{"compound": "wurtzite AlN", "space_group": "P63mc", "system": "Si on Al's site next to interstitial N, charge -1, spin 1/2, about C1 symmetry, nucleus: Al with 4 N at 1.89 to 1.93 Å, 2.7 Å from the atom with the most spin", "method": "r2SCAN on HSE06 geometries", "remark": "this charge is never the stable one", "²⁷Al quadrupolar coupling constant [MHz]": -1.83, "N↑ − N↓ in the atom's Voronoi cell [electrons]": 0.085}